First-principles data

cubic trimolybdenum silicide in No. 223, Sn at an interstitial site / PBEsol on r2SCAN geometries (remark: not checked against measurements; it pushes an atom of Si off its site) / solution energy (against bulk Sn): 7.48 eV
bare (-111) surface of monoclinic ZrO2, Si atom (bonded to O and 3 C) of intact adsorbed SiMe3(OMe), surface coverage 0.75 nm⁻² / HSE06 ΔSCF on r2SCAN+rVV10 geometries (remark: its lab check passed, but had no case like this; at best metastable, as a reacted form is lower) / core-level Si 2p3/2 binding energy (from the vacuum level of the adsorbate-free surface, calibrated to one measured line): 106.71 eV
a-HfO2 with F coverage of 6.7 nm⁻², Cl atom (bonded to Ta; one of 3 alike) of intact adsorbed TaCl5, surface coverage 0.84 nm⁻² / PBEsol ΔSCF on r2SCAN+rVV10 geometries (remark: its lab check passed, but had no case like this; one small patch, and a learned potential made the glass; the surface is metastable, as it has a lower form) / core-level Cl 2p3/2 binding energy (from the vacuum level of the adsorbate-free surface, calibrated to one measured line): 205.49 eV
Ir(111)-(2×2) with 0.25 ML of O in fcc sites, F atom (bonded to S; F-S 1.65 Å; one of 2 alike) of intact adsorbed SF4, surface coverage 0.98 nm⁻² / r2SCAN ΔSCF on r2SCAN+rVV10 geometries (remark: not checked against measurements; at best metastable, as a reacted form is lower) / core-level F 1s binding-energy shift (relative to F bonded to S in gaseous SF4, F-S 1.66 Å, after adding the adsorbate-free surface's work function): -2.27 eV / initial-state part of the F 1s shift (relative to F bonded to S in gaseous SF4, F-S 1.66 Å, after adding the adsorbate-free surface's work function): 0.56 eV / final-state (screening) part of the F 1s shift (relative to F bonded to S in gaseous SF4, F-S 1.66 Å, after adding the adsorbate-free surface's work function): -2.83 eV
(101) surface of α-cristobalite SiO2 with 4.9 Q³ silanols per nm², reaction O-AlCl2* + N2H4 → O-AlCl(NHNH2)* + HCl (co-reactant's ligand exchange; following O-H* + AlCl3 → O-AlCl2* + HCl; the grafted Al is bonded to one O and one OH of the surface), in-plane supercell area of 1.63 nm² / r2SCAN+rVV10 / calculated gap of the thin slab with its surface states (before the step): 6.41 eV / calculated gap of the thin slab with its surface states (after the step, with any gaseous product gone): 4.05 eV
H atom adsorbed on the mixed Al/Rh-terminated RhAl(110) surface with 11.9 H/nm² preadsorbed, in-plane cell area 1.01 nm² / r2SCAN+rVV10//rev-vdW-DF2 (remark: the same calculation in rev-vdW-DF2 missed its lab check on clean surfaces) / formation energy (against H2(g)): -0.24 eV / change in adsorption energy from the clean surface (positive if weaker): 0.36 eV
Ga-Zn-O in the amorphous phase (Ga:Zn at. ratio 5:1), Zn atom (bonded to 3 O; 3.90 Å from the defect) at an O vacancy (charge 0; the missing O was bonded to 3 Ga; nearest metals Ga at 1.4 Å, Ga at 1.6 Å, Ga at 2.6 Å, Ga at 3.3 Å and Ga at 3.3 Å) / LAK on r2SCAN geometries (remark: such values missed their lab check; a learned potential made the glass; includes a lasting rearrangement of the glass) / quadrupole coupling C_Q of ⁶⁷Zn: 42.9 MHz
homogeneous gas-phase protolytic reaction between SiH(OCH3)3 and H2 producing SiH2(OCH3)2 and CH3OH / transition-state theory with Eckart tunneling on PBE0-D3(BJ)//ωB97X-D3(BJ) (remark: the same calculation in ωB97M-V missed its lab check on rates) / log10 of the rate constant in cm³ molecule⁻¹ s⁻¹ (100 °C, high-pressure limit): -40.8 / log10 of the rate constant in cm³ molecule⁻¹ s⁻¹ (200 °C, high-pressure limit): -34.9 / log10 of the rate constant in cm³ molecule⁻¹ s⁻¹ (300 °C, high-pressure limit): -31.0 / log10 of the rate constant in cm³ molecule⁻¹ s⁻¹ (400 °C, high-pressure limit): -28.2
Cu substituting for Si at the tetragonal WSi2(110)/Ta-terminated WC-type TaN(0001) coincidence interface, interfacial solute density of one atom per 0.71 nm², 4:9 surface cells in coincidence at 0.2°, TaN side strained by 3.1% and 2.3% / r2SCAN (remark: not checked against measurements; an idealized interface, with no sites tried inside the TaN) / segregation energy from a substitutional site in bulk WSi2 (negative if bound) (most stable site): -0.64 eV
amorphous In-Ga-Zn oxide (In:Ga:Zn = 1:1:2), O atom (bonded to 3 In and 1 Zn at 1.95 to 2.29 Å), defect-free, quenched sample 7 / r2SCAN (remark: such values missed their lab check; a learned potential made the glass) / quadrupole coupling C_Q of ¹⁷O: 1.97 MHz / field-gradient asymmetry η: 0.20
wurtzite GaN in P63mc, Fe on Ga's site next to P on N's site, charge +1, spin 2, about C3v symmetry, nucleus: Fe with 3 N at 1.91 Å and 1 P at 2.22 Å, part of the defect and with the most spin / DD-PBE0 on HSE06 geometries (remark: transition-metal guests' couplings missed their lab check; may be spin-contaminated; the orbital term is left out, and may be large) / isotropic ⁵⁷Fe hyperfine coupling a: -10.3 MHz / axial ⁵⁷Fe hyperfine coupling b (A∥ = a + 2b): -3.17 MHz
amorphous In-Ga oxide (In:Ga = 1:2), O atom (bonded to 1 In and 3 Ga; 3.48 Å from the defect) at an O vacancy (charge +2; the missing O was bonded to 1 In and 2 Ga; nearest metals Ga at 1.7 Å, Ga at 2.0 Å, In at 2.5 Å, Ga at 3.0 Å and Ga at 3.0 Å) / r2SCAN (remark: not checked against measurements; a learned potential made the glass; without the cell's charged background, about 0.2 eV higher per unit of positive charge; with the core hole its sign may differ) / initial-state O 1s binding-energy shift (relative to its element's mean in the defect-free film): -0.12 eV / initial-state O 1s binding-energy shift (relative to the same atom without the defect): -0.03 eV
all-amorphous ZrO2-on-SiO2 stack, Si atom (bonded to 3 O at 1.54 to 1.56 Å; 2.2 Å from the defect's centre; 3.6 Å into the amorphous SiO2 from the interface) at an O vacancy (charge +2; 3.1 Å into the amorphous SiO2 from the interface) in a stack / HSE06 ΔSCF (remark: atoms' shifts narrowly missed their lab check; one small model of the interface; the frozen core made Si's shifts 12% too large in test molecules) / core-level Si 2p binding-energy shift (relative to the mean line inside the amorphous SiO2 without the defect): 2.20 eV
the reaction cyclo[CH(SiCl)CHCHCHCH]* → cyclo[CH(Si)CHCHCHCH]* + Cl* on Ni/Si-terminated NiSi(010) (axes b < a < c) / harmonic transition-state theory on r2SCAN+rVV10//rev-vdW-DF2 (remark: the same calculation in rev-vdW-DF2 missed its lab check on barriers) / log10 of the backward rate constant in s⁻¹ (300 °C, per site at unit coverages): 8.3
fluorine-terminated bixbyite-type Y2O3(111) with a F surface density of 3.1 nm⁻², ligand transfer F* + Si(CH3)4 → CH3* + SiF(CH3)3, which hands CH3 to a top Y atom (originally bonded to 3 O and 3 F), surface area of 1.94 nm² per cell / r2SCAN+rVV10 (remark: the reagent may bind far more strongly at the surface's O) / zero-point correction to the activation barrier (from the adsorbed state): -0.05 eV / zero-point correction to the adsorption energy before reaction: 0.01 eV
a CuInP2S6-type monolayer of AgInP2Se6, relaxed from a polar start, dipole pointing down / r2SCAN+rVV10 (remark: it has no polar well) / lattice constant: 6.490 Å
amorphous Si3N4 with 4.3 NH2 and 4.3 NH per nm², etch step (*N)3Si(NH2) + HF(g) + HF(g) → (*N)3SiF + HF(g) + NH3(g) (HF replacing NH2, with a second HF as the proton's relay), at the Si that starts bonded to N at 1.72, N at 1.75, N at 1.77 and N at 1.77 Å, whose 1.72 Å bond breaks, 1.16 nm² cell / r2SCAN+rVV10 (remark: one patch of a glass that a learned potential made; one site of one small amorphous model; the saddle covers only a later part of the step; the surface is metastable, as it has a lower form) / zero-point correction to the transition-state energy (relative to the separated reactants): 0.20 eV
amorphous In2O3, In atom (bonded to 6 O at 2.08 to 2.48 Å), no defects, quench #5 / r2SCAN (remark: such values missed their lab check, which had only other elements; a learned potential made the glass) / quadrupole coupling C_Q of ¹¹⁵In: 218 MHz / field-gradient asymmetry η: 0.77
In-Zn-O in the amorphous phase (In:Zn at. ratio 5:1), O atom (bonded to 3 In at 2.13 to 2.21 Å), no defects, quench #4 / r2SCAN (remark: such values missed their lab check; a learned potential made the glass) / quadrupole coupling C_Q of ¹⁷O: -2.23 MHz / field-gradient asymmetry η: 0.74
hexagonal tantalum mononitride in No. 187, WC-type, uniaxial tension along [2-1-13], other stress components relaxed / PBEsol / true tensile stress (at 1% tensile strain): 5.99 GPa / true tensile stress (at 2.5% tensile strain): 14.1 GPa / true tensile stress (at 5% tensile strain): 25.7 GPa / true tensile stress (at 7.5% tensile strain): 34.6 GPa / true tensile stress (at 10% tensile strain): 41.3 GPa / true tensile stress (at 12.5% tensile strain): 45.7 GPa
Ga-Zn-O in the amorphous phase (Ga:Zn at. ratio 1:5), Zn atom (bonded to 4 O; 2.44 Å from the defect) at interstitial H (charge +1; as a hydroxyl; nearest metals Ga at 2.4 Å, Zn at 2.4 Å, Zn at 2.5 Å, Ga at 2.6 Å and Zn at 2.7 Å) / r2SCAN (remark: not checked against measurements; a learned potential made the glass; without the cell's charged background, about 0.2 eV higher per unit of positive charge; with the core hole its sign may differ) / initial-state Zn 1s binding-energy shift (relative to its element's mean in the defect-free film): 0.10 eV / initial-state Zn 1s binding-energy shift (relative to the same atom without the defect): 0.16 eV
unfunctionalized NiAl(110), ordered monolayer of the phosphonic acid C4H11O3P (R-PO(OH)2 → RPO3H* + ½ H2, R = butyl), 3.46 molecules/nm², 2 per cell / optB88-vdW on rev-vdW-DF2 geometries (remark: not checked against measurements) / reaction energy per molecule (from the uncoated surface and the gas, negative if favourable): -2.83 eV
bare Ag(111) surface, ordered monolayer of the sulfonic acid C18H38O3S (R-SO3H → RSO3* + ½ H2, R = octadecyl), 3.97 molecules/nm², 2 per cell / rev-vdW-DF2 / number of gauche bonds in the tails: 0 per cell / mean number of bonds to the surface: 3 per molecule / mean bond length from the molecule's O to the surface's Ag: 2.34 Å
rock-salt magnesia, defect pair of H at an interstitial site and a Ga atom occupying a Mg lattice site, charge -1, spin 1/2, about C3v symmetry, nucleus: Mg with 1 H at 1.84 Å and 6 O at 2.11 to 2.25 Å, 2.88 Å from the atom with the most spin, mean of 3 alike / DD-PBE0 on HSE06 geometries (remark: this charge is never the stable one) / quadrupole coupling eQVzz/h of ²⁵Mg: -3.39 MHz / net spin on the atom (in its Voronoi cell): 0.004 electrons